Relaxed structures from a DFT study of a free-standing 0.86 nm diameter [110] nanowire of Nb3Al (Pm-3n); 24 atoms per repeat

They can include metastable forms, forms that only their symmetry keeps from distorting, and reference structures, such as a clean host or a free molecule. Many lattices were held, and may come from another functional.

A wire (6 Al and 18 Nb atoms), relaxed in PBEsol:
24
Lattice="7.3608 0 0 0 19 0 0 -9.5 16.4545" pbc="T F F"
Nb 5.702 4.762 4.511
Al 3.659 3.325 5.641
Nb 6.22 2.508 5.748
Nb 0.894 4.13 5.795
Nb 2.874 5.963 5.81
Al 0.048 6.746 5.752
Nb 4.796 7.492 5.947
Nb 1.93 1.728 6.96
Nb 5.448 5.079 6.963
Al 7.348 3.218 8.148
Nb 4.653 2.281 8.212
Nb 2.764 4.192 8.225
Nb 0.858 5.934 8.267
Al 3.59 6.905 8.303
Nb 6.237 7.679 8.308
Nb 1.934 1.709 9.379
Nb 5.569 4.953 9.529
Nb 6.261 2.457 10.48
Nb 0.824 4.085 10.606
Nb 4.854 7.551 10.65
Nb 2.792 5.92 10.69
Al 3.642 3.322 10.771
Al 0.046 6.749 10.803
Nb 5.269 5.31 11.956

A wire (6 Al and 18 Nb atoms), relaxed in PBEsol:
24
Lattice="7.3608 0 0 0 19 0 0 -9.5 16.4545" pbc="T F F"
Nb 5.576 4.914 4.49
Al 3.632 3.303 5.654
Al 0.073 6.755 5.698
Nb 6.205 2.521 5.842
Nb 0.844 4.131 5.814
Nb 2.875 5.921 5.784
Nb 4.841 7.499 5.901
Nb 5.487 5.04 6.93
Nb 1.927 1.722 7.039
Nb 4.655 2.333 8.227
Al 7.355 3.225 8.227
Nb 2.755 4.214 8.227
Nb 0.844 5.945 8.227
Al 3.557 6.945 8.227
Nb 6.246 7.725 8.227
Nb 1.927 1.722 9.415
Nb 5.487 5.04 9.524
Nb 6.204 2.521 10.612
Nb 0.844 4.131 10.64
Nb 4.841 7.499 10.553
Nb 2.875 5.921 10.671
Al 3.632 3.303 10.8
Al 0.073 6.755 10.757
Nb 5.576 4.913 11.965

A wire (6 Al and 18 Nb atoms), relaxed in r2SCAN:
24
Lattice="7.3608 0 0 0 19 0 0 -9.5 16.4545" pbc="T F F"
Nb 5.662 4.81 4.47
Al 3.659 3.32 5.643
Nb 6.224 2.49 5.732
Al 0.041 6.752 5.73
Nb 0.871 4.113 5.76
Nb 2.883 5.977 5.792
Nb 4.794 7.535 5.934
Nb 1.941 1.686 6.946
Nb 5.46 5.079 6.948
Al 7.36 3.205 8.15
Nb 4.652 2.243 8.223
Nb 2.764 4.177 8.23
Nb 0.869 5.951 8.26
Al 3.62 6.897 8.305
Nb 6.254 7.709 8.3
Nb 1.942 1.66 9.386
Nb 5.569 4.955 9.56
Nb 6.268 2.401 10.486
Nb 0.809 4.07 10.632
Nb 2.786 5.938 10.707
Nb 4.855 7.605 10.668
Al 3.643 3.316 10.782
Al 0.035 6.754 10.815
Nb 5.251 5.357 11.998

A wire (6 Al and 18 Nb atoms, net moment 2.5 μB), relaxed in r2SCAN:
24
Lattice="7.3608 0 0 0 19 0 0 -9.5 16.4545" pbc="T F F"
Nb 5.647 4.841 4.473
Al 3.666 3.312 5.638
Nb 6.252 2.492 5.73
Al 0.049 6.754 5.726
Nb 0.869 4.116 5.757
Nb 2.885 5.969 5.8
Nb 4.811 7.544 5.945
Nb 5.46 5.082 6.942
Nb 1.94 1.686 6.953
Al 7.354 3.215 8.149
Nb 4.638 2.218 8.191
Nb 2.761 4.157 8.222
Nb 0.878 5.951 8.257
Al 3.614 6.896 8.296
Nb 6.259 7.713 8.303
Nb 1.905 1.685 9.447
Nb 5.569 4.946 9.557
Nb 6.268 2.397 10.49
Nb 0.823 4.073 10.634
Nb 2.788 5.946 10.7
Nb 4.848 7.597 10.653
Al 3.641 3.319 10.788
Al 0.033 6.757 10.812
Nb 5.255 5.333 11.99
